Calculated properties

compound  system  functional  remark  result
amorphous Si3N4 with 4.3 NH2 and 4.3 NH per nm²  reaction N-H* + HfCp(NMe2)3 → N-Hf(C5H5)(NMe2)2* + HNMe2 (HfCp(NMe2)3 = (cyclopentadienyl)tris(dimethylamido)hafnium) at a full inhibitor layer of octylphosphonic acid (bound by OctPO3H2 + NH2* → PC8H18O3* + NH3; 4.3 per nm²), 1.16 nm² cell  rev-vdW-DF2//r2SCAN+rVV10  not checked against measurements; from a constrained structure, not a true saddle; its edge-sharing tetrahedra may be unusually reactive; one patch of a glass that a learned potential made; other bonds change too; the slab has a lower form  saddle-point energy relative to the isolated reactants 14.32 eV; E$_a$ from the adsorbed state 14.87 eV; shift of the transition-state energy by the inhibitor, inhibited less uninhibited surface, each at its best site 14.62 eV
OH-terminated wurtzite ZnO(0001) with a bridging hydroxyl density of 5.6 nm⁻²  reaction O-H* + Ru(EtCp)2 → O-Ru(EtCp)* + EtCpH (Ru(EtCp)2 = bis(ethylcyclopentadienyl)ruthenium), 1.08 nm² surface unit cell, gas-phase pressure of 10 Pa  transition-state theory on HSE06-D3(BJ)//r2SCAN+rVV10  r2SCAN+rVV10 missed its lab check on sticking probabilities; a higher saddle may lie on the way; the polar slab has an unscreened field  E$_a$(from adsorbed state, 250 °C) in the Arrhenius rate law 1.99 eV; log10 k$_{fwd}$ (k$_{fwd}$ in s⁻¹, adsorbed reactant) at 250 °C -6.7; log10 of the reverse rate constant in s⁻¹ at 250 °C 9.5; log10 of the reaction probability per surface collision at 250 °C -14.4